Computed values

1. MgZn$_{3}$Se$_{4}$ (P-43m): DFT (r2SCAN) (V$_{xx}$ − V$_{yy}$)/V$_{zz}$ at the Se site 0.00
2. ScNiRh$_{4}$Ga$_{2}$ (P4/mmm): DFT (r2SCAN) (V$_{xx}$ − V$_{yy}$)/V$_{zz}$ at the Rh site 0.34